First-principles data

According to r2SCAN+D4, the neutral Te vacancy (VTe) in skippenite (Bi₂TeSe₂) (#166) has a vacancy-induced change in total magnetic moment of 0.00 Bohr magnetons.
According to DFT-r2SCAN, Os₂AlSi (#225) has a magnetization M of 0.00 μB per atom.
According to r2SCAN+rVV10, the (30-31) surface of ScAl3Te6 (P-31c) (remark: may be polar) has a surface energy γ of 0.40 J/m².
According to DFT-HSE06, ZnO (#176) has a magnetization M of 0.00 μB per atom. Experiment gives ZnO (P63mc) a saturation moment per atom of 0.0045 μB (298 K, defect-induced magnetism, 480 nm thick film, maximum versus thickness; bulk is diamagnetic, SQUID magnetometry).
At the DFT-HSE06 level, BiSe (#139) shows a theoretical band gap of 0.00 eV.
According to DFT-r2SCAN, TaNbC2 (Fd-3m) has a ρ of 11.06 g/cc, an energy above the lowest-energy combination of other phases of 17 meV atom⁻¹, a cohesion energy of 8.07 eV per atom and a DOS at E_F of 0.35 per eV per atom.
At the DFT-r2SCAN level, the neutral Ga vacancy (VGa) in Rh₃CuGa₂ (#164) (Ga-rich) shows an E_f of 3.59 eV.
At the DFT-HSE06 level, Ba₉Bi₂Te₆ (#63) shows a theoretical smallest valence-to-conduction band separation at the same k-point of 1.23 eV and a bandgap calculated with spin–orbit coupling (SOC) of 0.97 eV.